Task: estimate the r²SCAN+rVV10 result for a surface Ti atom (bonded to 5 N, and to F of the adsorbate; 0.1 Å above the adsorbate-free surface's top heavy atom) beside reacted hexafluorobutadiene (split into C4F5 (on Ti) and F (on Ti)) on clean (100) surface of TiN (adsorption density 0.86 nm⁻²) (remark: other products may be lower).
Answer: shortest Ti–N bond length 2.12 Å, max. Ti-N bond distance 2.26 Å and distance from surface Ti to the bonded F atom of the adsorbate 1.81 Å